trigonal ZnCa2O3 (space group P-3m1) | MACE-MPA-0 (machine-learned potential) | heat of formation -2.51 eV per atom
hexagonal AgHfGe (space group P-6m2) | rev-vdW-DF2 | mean density of states in a window of roughly ±0.2 eV centred on EF 0.619 states/eV per atom
rhombohedral RbNS3 (space group R3m) | MS-B86bl (remark: doubtful: it includes the strain energy of another functional's geometry) | heat of formation 0.07 eV per atom
rhombohedral HgZn4STe4 (space group R3m) | DFT (LDA) | heat of formation -0.40 eV per atom
tetragonal PbSrSe2 (space group P4/mmm) | DFT (PBEsol) | heat of formation -1.32 eV per atom
tetragonal CdAg2GeTe4 (space group I-42m) | PET-OMAD-S+D3(BJ) (machine-learned potential) | heat of formation 0.01 eV per atom
trigonal Al4CuAg2Ir (space group P3m1), under uniaxial strain of -1.6% in the [11-20] direction | r2SCAN+rVV10+SOC | mean density of states in a window of roughly ±0.2 eV centred on EF 0.220 states/eV per atom
monoclinic Bi2Ir2SeS (space group P21) | DFT (PBEsol) (remark: doubtful) | static k value 32.5
BaCdIn3 (space group I4mm) | MS-B86bl | mean density of states in a window of roughly ±0.2 eV centred on EF 0.396 states/eV per atom
tetragonal MgAgSbO4 (space group I-4) | DFT (r2SCAN) | density ρ 4.443 g/cc | average nearest-neighbour interatomic distance 1.962 Å | lattice parameter along the a axis 5.294 Å | lattice constant c 8.479 Å | Mg-site bond length averaged over the 4 nearest neighbours 1.952 Å
orthorhombic KTlRb2H4 (space group Cmmm) | revPBE0 (remark: without LO-TO splitting) | highest-frequency Γ mode without LO–TO splitting 768 cm-1
beta-ZrSi (space group Cmcm) | MS2 | mean density of states in a window of roughly ±0.2 eV centred on EF 0.273 states/eV per atom | ⟨vF⟩ 4.985 10⁵ m/s
trigonal K2SiH6 | rMS-RPBEl | volume 14.5 Å³/atom
cubic SnMg (space group Pm-3m), lattice fixed to that of InSn | rVV10 | mean density of states in a window of roughly ±0.2 eV centred on EF 0.516 states/eV per atom
CsMgAuSe2 (space group Cmme) | DFT (r2SCAN) | density ρ 5.626 g/cc | average nearest-neighbour interatomic distance 2.725 Å | lattice parameter along the a axis 6.588 Å | cell length b 14.60 Å | lattice constant c 6.285 Å | Se-site bond length averaged over the 3 nearest neighbours 2.554 Å
hexagonal Sn2Ti3Zr3P (space group P-62m) | BEEF-vdW | mean density of states in a window of roughly ±0.2 eV centred on EF 0.435 states/eV per atom